{"compound": "WZrS3Se", "space_group": "P3m1", "system": "neutral W vacancy, periodic cell with 24 atoms", "method": "r2SCAN+D3(BJ)", "mean outward shift of the defect site's first shell of neighbours [Å]": 0.067, "largest shift of a host atom [Å]": 0.152}
{"compound": "ordered Cd0.5Zn0.5S0.75Se0.25", "space_group": "Pm", "system": "neutral S vacancy (site 1 of 3), periodic cell with 32 atoms", "method": "DFT-r2SCAN", "mean outward shift of the defect site's first shell of neighbours [Å]": -0.294, "largest shift of a host atom [Å]": 0.642}
{"compound": "TiTaAl4", "space_group": "Imma", "system": "neutral Al vacancy (site 1 of 4), 24-atom cell", "method": "DFT-PBEsol", "mean outward shift of the defect site's first shell of neighbours [Å]": -0.049, "largest shift of a host atom [Å]": 0.138}
{"compound": "ordered W0.25Mo0.75Se2", "space_group": "Pmm2", "system": "neutral Se vacancy (site 2 of 4), periodic cell with 24 atoms", "method": "rev-vdW-DF2", "mean outward shift of the defect site's first shell of neighbours [Å]": -0.046, "largest shift of a host atom [Å]": 0.054}
{"compound": "Tl3AsSe3", "space_group": "R3m", "system": "neutral As vacancy, periodic cell with 28 atoms", "method": "DFT-r2SCAN", "mean outward shift of the defect site's first shell of neighbours [Å]": -0.731, "largest shift of a host atom [Å]": 2.109}
{"compound": "calcite-type MnCO3", "system": "neutral C vacancy, periodic cell with 40 atoms", "method": "DFT-r2SCAN", "mean outward shift of the defect site's first shell of neighbours [Å]": 0.393, "largest shift of a host atom [Å]": 0.457}
{"compound": "YCo2Ge2", "space_group": "I4/mmm", "system": "neutral Co vacancy, periodic cell with 25 atoms", "method": "DFT-PBEsol", "mean outward shift of the defect site's first shell of neighbours [Å]": -0.258, "largest shift of a host atom [Å]": 0.264}
{"compound": "ordered Sn0.2Si0.8C", "space_group": "P3m1", "system": "neutral Si vacancy (site 4 of 4), periodic cell with 30 atoms", "method": "DFT-PBE", "mean outward shift of the defect site's first shell of neighbours [Å]": 0.263, "largest shift of a host atom [Å]": 0.293}
{"compound": "Cu6AlSn", "space_group": "Pmm2", "system": "neutral Cu vacancy (site 2 of 4), 32-atom cell", "method": "DFT-PBEsol", "mean outward shift of the defect site's first shell of neighbours [Å]": -0.017, "largest shift of a host atom [Å]": 0.145}
{"compound": "ordered MgGe0.5Si0.5O3", "space_group": "R3", "system": "neutral O vacancy (site 1 of 2), periodic cell with 40 atoms", "method": "DFT-PBEsol", "mean outward shift of the defect site's first shell of neighbours [Å]": -0.014, "largest shift of a host atom [Å]": 0.391}
{"compound": "NaMgBO3", "space_group": "C2/c", "system": "neutral O vacancy (5-fold site), periodic cell with 36 atoms", "method": "DFT-r2SCAN", "mean outward shift of the defect site's first shell of neighbours [Å]": -0.179, "largest shift of a host atom [Å]": 0.179}
{"compound": "In2CO", "space_group": "P3m1", "system": "neutral In vacancy (next to 3 C and 1 O), periodic cell with 36 atoms", "method": "DFT-PBE", "mean outward shift of the defect site's first shell of neighbours [Å]": 0.167, "largest shift of a host atom [Å]": 0.219}